Computed values

r2SCAN gives the Fe_i defect in Sc4C3 [I-43d] a volume that one added Fe atom takes up of 17.4 Å³ and a change of the cell's net moment with one Fe atom added of 0.00 μB. r2SCAN predicts that the Fe_i defect in andalusite-type Al2GeO5 (remark: with one Ge atom pushed out of its site) has a volume that one added Fe atom takes up of 6.9 Å³. r2SCAN predicts that the Fe_i defect in Hf2AlN MAX phase [P6_3/mmc] has a volume that one added Fe atom takes up of 7.7 Å³ and a change of the cell's net moment with one Fe atom added of 2.12 μB.